Simulation summary

Formula & Symmetry & Functional & Remark & Mixing energy relative to ScInO$_3$ and ScGaO$_3$ in the R32 structure [meV atom⁻¹] \\
\hline
Sc$_2$InGaO$_6$ & #146 & HSE06 & doubtful: it includes the strain energy of another functional's geometry & -1.096 \\